Relaxed structures from a DFT study of these cases:
- the reaction Zn(dmae)* + F* + Hdmae(g) → Zn(dmae)2* + HF(g) (dmae = 2-dimethylaminoethoxide) at a top Zn atom (originally bonded to 5 F) on ZnF2(110)
- the reaction Zn(dmae)2* → Zn vacancy + Zn(dmae)2(g) (dmae = 2-dimethylaminoethoxide) at a top Zn atom (originally bonded to 5 F) on ZnF2(110)
- the reaction Zn* + 2 F* → Zn vacancy + ZnF2(g) at a top Zn atom (originally bonded to 5 F) on ZnF2(110)
- the reaction Zn* + 2 F* + 2 Hdmae(g) → Zn vacancy + Zn(dmae)2(g) + 2 HF(g) (dmae = 2-dimethylaminoethoxide) at a top Zn atom (originally bonded to 5 F) on ZnF2(110)
- the vacancy left by removing a top Zn atom (originally bonded to 5 F) and 2 F on ZnF2(110)
- the etch reaction ZnF2(s) + 2 Hdmae(g) → Zn(dmae)2(g) + 2 HF(g) (dmae = 2-dimethylaminoethoxide) of bulk ZnF2 (P42/mnm)
- a top Zn atom (originally bonded to 5 F) carrying 1 dmae (the surface has 1 F fewer; dmae = 2-dimethylaminoethoxide) on ZnF2(110)
- a top Zn atom (originally bonded to 5 F) carrying 2 dmae (the surface has 2 F fewer; dmae = 2-dimethylaminoethoxide) on ZnF2(110)

They can include metastable forms and reference structures, such as a clean host or a free molecule. Learned potentials proposed many of the starting structures, and made any amorphous part.

A slab (C8F94H20N2O2Zn48), relaxed in r2SCAN+rVV10 with the first 40 atoms held:
174
Lattice="13.2354 0 0 6.6177 12.4841 0 0 0 30" pbc="T T F"
F 0.038 0 6
F 6.654 0 6
F 6.655 3.121 6
F 13.273 3.121 6
F 6.655 6.242 6
F 13.272 6.242 6
F 6.656 9.364 6
F 13.272 9.363 6
F 4.474 1.561 6.997
F 11.092 1.561 6.997
F 4.474 4.682 6.997
F 11.091 4.682 6.997
F 4.474 7.803 6.997
F 11.091 7.803 6.997
F 11.091 10.924 6.997
F 17.709 10.924 6.997
Zn 6.56 1.561 7.133
Zn 13.178 1.561 7.133
Zn 6.56 4.682 7.133
Zn 13.178 4.682 7.133
Zn 6.56 7.803 7.133
Zn 13.178 7.803 7.133
Zn 6.56 10.924 7.133
Zn 13.178 10.924 7.133
F 2.024 1.561 7.246
F 8.642 1.561 7.245
F 8.642 4.682 7.246
F 15.259 4.682 7.246
F 8.642 7.803 7.246
F 15.259 7.803 7.245
F 8.642 10.924 7.246
F 15.259 10.924 7.246
Zn 3.267 0 7.312
Zn 9.885 0 7.311
Zn 3.267 3.121 7.311
Zn 9.884 3.121 7.311
Zn 9.884 6.242 7.312
Zn 16.502 6.242 7.311
Zn 9.884 9.363 7.312
Zn 16.502 9.363 7.311
F 6.463 0.007 8.547
F 13.079 6.242 8.549
F 13.075 9.364 8.547
F 6.458 3.127 8.553
F 13.071 3.121 8.554
F 6.468 6.239 8.556
F 6.465 9.36 8.557
F 19.702 12.479 8.551
F 10.024 0.058 9.262
F 3.413 3.122 9.252
F 9.996 3.143 9.298
F 3.407 6.241 9.258
F 9.993 6.238 9.3
F 10.008 9.344 9.295
F 16.651 9.365 9.251
F 10.006 12.425 9.263
F 1.304 1.571 10.432
F 14.546 4.674 10.435
F 14.556 7.796 10.423
F 14.557 10.933 10.397
Zn 6.62 0.002 10.529
Zn 3.299 1.532 10.494
F 7.943 1.582 10.47
Zn 6.596 3.12 10.537
Zn 3.3 4.678 10.549
F 7.934 4.672 10.491
Zn 6.625 6.246 10.541
Zn 13.229 6.242 10.538
F 7.95 7.8 10.461
Zn 16.545 7.809 10.545
Zn 13.238 9.366 10.532
F 7.942 10.909 10.47
Zn 16.551 10.952 10.495
Zn 6.619 12.482 10.533
F 5.288 1.544 10.636
Zn 9.925 1.635 10.647
Zn 13.211 3.126 10.552
Zn 9.914 4.673 10.647
Zn 9.937 7.805 10.638
Zn 6.625 9.355 10.55
F 11.913 1.561 10.673
F 5.289 4.698 10.673
F 11.907 4.694 10.67
F 5.297 7.802 10.664
F 11.925 7.805 10.672
Zn 9.926 10.849 10.65
F 11.915 10.916 10.678
F 18.54 10.92 10.665
F 3.199 0.009 11.806
F 3.199 3.092 11.806
F 16.415 6.247 11.82
F 16.445 9.392 11.807
F 16.444 12.477 11.805
F 9.87 6.242 11.935
F 9.948 3.16 12.027
F 9.855 9.312 12.01
F 0.136 0.015 12.533
F 6.677 3.095 12.525
F 13.346 6.217 12.548
F 6.793 6.278 12.542
F 13.445 9.37 12.517
F 13.387 12.481 12.529
F 13.299 3.158 12.568
F 6.791 9.337 12.554
Zn 9.964 0.006 13.736
Zn 16.653 9.372 13.745
Zn 9.967 12.468 13.739
Zn 3.313 3.113 13.75
F 4.56 4.672 13.777
Zn 3.345 6.248 13.767
F 4.623 7.788 13.779
F 11.266 10.981 13.779
F 17.854 10.952 13.803
F 11.241 1.504 13.884
Zn 13.296 1.543 13.93
F 4.57 1.553 13.865
Zn 6.64 1.558 13.928
Zn 6.614 4.678 13.887
Zn 9.93 6.241 13.89
F 11.308 7.774 13.877
Zn 13.344 7.82 13.909
Zn 6.675 10.924 13.912
Zn 13.328 10.952 13.902
F 8.693 1.495 13.977
F 8.626 4.657 13.982
Zn 13.228 4.715 13.971
Zn 6.737 7.788 13.958
F 8.719 10.951 13.985
F 2.13 1.539 14.069
F 15.364 4.683 14.054
F 15.424 7.838 14.072
Zn 10.056 9.351 14.122
F 15.415 10.924 14.114
Zn 9.97 3.117 14.153
O 11.163 4.803 14.568
O 8.777 7.732 14.594
F 6.585 0.005 15.122
F 6.432 3.128 15.073
F 13.393 3.105 15.104
F 6.407 6.205 15.097
F 13.456 6.3 15.124
F 6.403 9.371 15.086
F 13.33 9.401 15.06
F 6.638 12.466 15.123
C 11.26 4.906 16.014
C 8.733 7.682 16.047
H 9.199 11.6 16.206
N 9.91 2.86 16.292
H 12.186 4.43 16.334
H 11.34 5.957 16.299
H 8.031 9.675 16.314
N 10.126 9.704 16.253
H 11 11.622 16.266
H 11.972 2.349 16.401
H 9.548 7.046 16.407
H 7.793 7.226 16.36
H 10.854 0.99 16.49
H 8.485 1.32 16.515
H 7.813 2.949 16.536
H 9.145 4.782 16.458
H 11.455 8.079 16.575
C 10.092 11.132 16.624
C 10.078 4.265 16.705
C 8.861 9.059 16.654
C 11.016 2.023 16.798
H 12.158 9.661 16.794
C 8.652 2.34 16.86
C 11.26 9.078 16.961
H 8.808 8.976 17.75
H 10.05 11.239 17.715
H 10.223 4.332 17.795
H 11.034 2.06 17.894
H 8.718 2.34 17.955
H 11.038 9.022 18.034

A slab (C8F94H20N2O2Zn48), relaxed in r2SCAN+rVV10 with the first 40 atoms held:
174
Lattice="13.2354 0 0 6.6177 12.4841 0 0 0 30" pbc="T T F"
F 0.038 0 6
F 6.654 0 6
F 6.655 3.121 6
F 13.273 3.121 6
F 6.655 6.242 6
F 13.272 6.242 6
F 6.656 9.364 6
F 13.272 9.363 6
F 4.474 1.561 6.997
F 11.092 1.561 6.997
F 4.474 4.682 6.997
F 11.091 4.682 6.997
F 4.474 7.803 6.997
F 11.091 7.803 6.997
F 11.091 10.924 6.997
F 17.709 10.924 6.997
Zn 6.56 1.561 7.133
Zn 13.178 1.561 7.133
Zn 6.56 4.682 7.133
Zn 13.178 4.682 7.133
Zn 6.56 7.803 7.133
Zn 13.178 7.803 7.133
Zn 6.56 10.924 7.133
Zn 13.178 10.924 7.133
F 2.024 1.561 7.246
F 8.642 1.561 7.245
F 8.642 4.682 7.246
F 15.259 4.682 7.246
F 8.642 7.803 7.246
F 15.259 7.803 7.245
F 8.642 10.924 7.246
F 15.259 10.924 7.246
Zn 3.267 0 7.312
Zn 9.885 0 7.311
Zn 3.267 3.121 7.311
Zn 9.884 3.121 7.311
Zn 9.884 6.242 7.312
Zn 16.502 6.242 7.311
Zn 9.884 9.363 7.312
Zn 16.502 9.363 7.311
F 6.45 0.008 8.541
F 13.061 3.124 8.55
F 13.069 6.241 8.547
F 13.062 9.361 8.545
F 19.689 12.478 8.549
F 6.45 3.126 8.554
F 6.465 6.242 8.561
F 6.454 9.359 8.555
F 10.035 0.057 9.259
F 3.445 3.125 9.251
F 10.021 3.15 9.297
F 3.435 6.242 9.257
F 10.016 6.237 9.306
F 10.022 9.336 9.294
F 16.682 9.36 9.25
F 10.04 12.43 9.259
F 1.319 1.563 10.379
F 7.944 1.578 10.438
F 7.951 4.677 10.446
F 14.565 4.678 10.391
F 7.952 7.809 10.445
F 14.57 7.801 10.382
F 7.945 10.91 10.445
F 14.56 10.923 10.371
Zn 0.008 0.003 10.53
Zn 3.314 1.539 10.493
Zn 6.621 3.129 10.539
Zn 13.234 3.124 10.538
Zn 3.32 4.681 10.545
Zn 13.253 6.241 10.532
Zn 16.559 7.806 10.547
Zn 6.626 9.359 10.544
Zn 13.241 9.356 10.528
Zn 16.554 10.947 10.489
Zn 13.243 12.483 10.51
Zn 9.926 1.636 10.638
Zn 6.652 6.244 10.555
Zn 9.94 7.795 10.647
Zn 9.931 10.851 10.636
F 5.306 1.561 10.678
F 11.917 1.569 10.692
F 5.311 4.701 10.704
Zn 9.938 4.679 10.661
F 11.927 4.697 10.71
F 5.314 7.789 10.703
F 11.93 7.786 10.701
F 11.923 10.913 10.682
F 18.544 10.923 10.678
F 3.168 0.012 11.788
F 3.182 3.102 11.803
F 16.412 6.244 11.822
F 16.422 9.388 11.805
F 16.431 12.472 11.791
F 9.855 3.157 12.015
F 9.758 6.24 11.955
F 9.859 9.315 11.996
F 0.175 0.023 12.528
F 6.808 3.148 12.538
F 13.435 3.127 12.528
F 13.479 6.242 12.536
F 13.463 9.341 12.511
F 6.812 9.351 12.547
F 13.436 12.466 12.498
F 6.916 6.25 12.573
Zn 9.976 0 13.718
F 4.604 1.543 13.745
Zn 3.367 3.126 13.743
F 4.63 4.668 13.725
F 4.633 7.811 13.711
Zn 16.626 9.362 13.744
F 11.285 10.993 13.69
Zn 9.971 12.48 13.718
F 11.263 1.492 13.846
Zn 3.408 6.246 13.764
F 11.256 7.706 13.847
F 17.851 10.944 13.773
Zn 6.662 1.538 13.864
F 8.712 1.497 13.938
Zn 13.327 1.558 13.921
Zn 6.714 4.675 13.941
F 11.232 4.728 13.88
Zn 13.298 4.713 13.915
Zn 9.827 6.242 13.923
Zn 6.735 7.819 13.948
Zn 13.32 7.779 13.922
Zn 6.68 10.935 13.904
Zn 13.336 10.933 13.868
F 8.733 10.971 13.989
F 2.177 1.567 14.132
Zn 10.009 3.107 14.14
F 15.429 4.701 14.122
F 15.433 7.803 14.141
Zn 10.102 9.366 14.087
F 15.415 10.917 14.128
O 8.713 4.694 14.625
O 8.749 7.849 14.618
F 13.278 9.38 15.031
F 6.383 3.057 15.062
F 13.342 3.143 15.054
F 6.342 6.249 15.087
F 13.251 6.248 15.129
F 6.376 9.397 15.085
F 6.641 12.481 15.112
F 13.211 12.476 15.08
C 8.546 4.653 16.07
C 8.669 7.913 16.066
H 9.508 11.767 16.123
N 10.237 9.792 16.21
H 8.147 9.981 16.195
H 11.303 11.616 16.183
H 8.059 2.054 16.289
N 10.078 2.754 16.291
H 7.69 4.019 16.291
H 9.294 0.805 16.431
H 8.303 5.641 16.44
H 7.685 7.572 16.391
H 11.635 1.34 16.488
H 10.656 4.741 16.53
H 9.425 7.246 16.493
C 10.354 11.222 16.549
H 11.399 8.044 16.571
C 8.9 9.306 16.595
C 9.022 1.818 16.73
H 12.133 3.016 16.693
C 9.779 4.123 16.753
H 12.228 9.557 16.844
C 11.343 2.304 16.903
C 11.276 9.053 16.96
H 10.312 11.357 17.637
H 8.802 9.291 17.691
H 8.942 1.842 17.824
H 9.622 4.134 17.842
H 11.205 2.203 17.987
H 10.998 9.009 18.021

A slab (C8F94H20N2O2Zn48), relaxed in r2SCAN+rVV10 with the first 40 atoms held:
174
Lattice="13.2354 0 0 6.6177 12.4841 0 0 0 30" pbc="T T F"
F 0.038 0 6
F 6.654 0 6
F 6.655 3.121 6
F 13.273 3.121 6
F 6.655 6.242 6
F 13.272 6.242 6
F 6.656 9.364 6
F 13.272 9.363 6
F 4.474 1.561 6.997
F 11.092 1.561 6.997
F 4.474 4.682 6.997
F 11.091 4.682 6.997
F 4.474 7.803 6.997
F 11.091 7.803 6.997
F 11.091 10.924 6.997
F 17.709 10.924 6.997
Zn 6.56 1.561 7.133
Zn 13.178 1.561 7.133
Zn 6.56 4.682 7.133
Zn 13.178 4.682 7.133
Zn 6.56 7.803 7.133
Zn 13.178 7.803 7.133
Zn 6.56 10.924 7.133
Zn 13.178 10.924 7.133
F 2.024 1.561 7.246
F 8.642 1.561 7.245
F 8.642 4.682 7.246
F 15.259 4.682 7.246
F 8.642 7.803 7.246
F 15.259 7.803 7.245
F 8.642 10.924 7.246
F 15.259 10.924 7.246
Zn 3.267 0 7.312
Zn 9.885 0 7.311
Zn 3.267 3.121 7.311
Zn 9.884 3.121 7.311
Zn 9.884 6.242 7.312
Zn 16.502 6.242 7.311
Zn 9.884 9.363 7.312
Zn 16.502 9.363 7.311
F 6.487 0 8.543
F 13.106 0.001 8.55
F 6.492 3.125 8.551
F 13.111 3.123 8.555
F 6.488 6.244 8.553
F 13.107 6.242 8.559
F 6.495 9.36 8.554
F 13.113 9.361 8.554
F 9.943 0.056 9.261
F 3.315 3.125 9.256
F 9.929 3.148 9.298
F 3.313 6.242 9.262
F 9.924 6.248 9.311
F 9.928 9.333 9.302
F 16.554 9.358 9.255
F 9.948 12.427 9.263
Zn 6.576 0.001 10.521
Zn 3.275 1.535 10.497
F 1.281 1.566 10.519
F 7.907 1.576 10.547
Zn 6.574 3.13 10.541
Zn 6.558 6.244 10.547
Zn 6.581 9.359 10.549
F 7.912 10.91 10.547
F 14.518 10.92 10.518
Zn 16.514 10.947 10.496
Zn 19.813 12.482 10.539
F 5.264 1.558 10.557
Zn 9.894 1.636 10.645
F 11.88 1.568 10.604
Zn 13.185 3.123 10.554
Zn 3.263 4.678 10.556
F 5.251 4.682 10.555
F 7.902 4.701 10.574
F 11.874 4.673 10.583
F 14.508 4.697 10.567
Zn 13.158 6.241 10.565
F 5.255 7.809 10.566
F 7.905 7.785 10.585
F 11.874 7.811 10.586
F 14.51 7.782 10.564
Zn 16.502 7.804 10.554
Zn 13.19 9.358 10.551
Zn 9.898 10.845 10.646
F 11.881 10.911 10.595
F 18.504 10.925 10.563
Zn 9.886 4.691 10.653
Zn 9.887 7.805 10.673
F 3.266 0.009 11.804
F 3.283 3.094 11.82
F 16.534 6.242 11.836
F 16.512 9.386 11.815
F 16.526 12.47 11.798
F 9.916 3.174 12.005
F 10.023 6.243 11.977
F 9.923 9.327 12.03
F 6.52 3.149 12.533
F 6.554 9.359 12.545
F 13.169 12.483 12.518
F 19.82 12.481 12.543
F 13.161 3.137 12.569
F 6.482 6.241 12.557
F 13.015 6.238 12.599
F 13.169 9.335 12.562
Zn 9.924 0.007 13.734
F 8.6 1.488 13.75
Zn 9.92 12.482 13.736
Zn 3.247 3.122 13.767
F 15.253 4.678 13.826
Zn 16.477 6.241 13.788
Zn 16.509 9.361 13.761
F 2.053 1.531 13.934
F 11.161 1.524 13.933
Zn 13.218 1.547 13.933
Zn 6.564 1.558 13.887
F 8.624 4.78 13.933
Zn 10.052 6.239 13.947
Zn 6.593 7.774 13.94
F 8.644 7.752 13.943
F 15.259 7.816 13.858
Zn 6.576 10.926 13.933
F 15.298 10.95 13.918
F 8.625 11.002 13.919
F 11.177 10.976 13.902
Zn 13.232 10.953 13.9
F 4.499 1.572 14.018
Zn 6.57 4.707 13.952
Zn 13.15 4.664 13.982
F 4.476 7.788 14.041
Zn 13.169 7.81 13.979
F 17.742 10.914 14.008
Zn 9.782 3.113 14.104
F 4.466 4.681 14.077
Zn 9.868 9.376 14.159
O 11.133 4.622 14.629
O 11.162 7.788 14.643
F 6.617 0.02 15.111
F 6.553 3.107 15.065
F 13.481 3.083 15.121
F 13.498 6.234 15.131
F 6.495 9.345 15.079
F 13.45 9.433 15.102
F 19.788 12.482 15.137
F 6.583 6.242 15.159
H 10.456 0.691 16.096
C 11.193 4.56 16.08
C 11.315 7.821 16.091
H 8.654 0.79 16.183
H 11.761 2.507 16.221
N 9.668 2.643 16.222
H 12.177 8.442 16.322
N 9.798 9.736 16.302
H 11.821 10.418 16.3
H 12.164 4.926 16.416
H 10.596 11.679 16.426
C 9.598 1.205 16.54
H 10.414 5.211 16.492
H 11.539 6.829 16.459
H 9.202 7.756 16.547
H 8.257 11.167 16.5
C 10.989 3.165 16.613
H 8.472 4.355 16.63
H 7.737 9.495 16.685
C 10.859 10.667 16.736
H 7.664 2.819 16.831
C 10.085 8.366 16.768
C 8.534 10.195 16.908
C 8.606 3.333 16.983
H 9.66 1.052 17.625
H 11.08 3.189 17.71
H 10.936 10.655 17.831
H 10.241 8.356 17.858
H 8.865 3.341 18.049
H 8.664 10.285 17.994
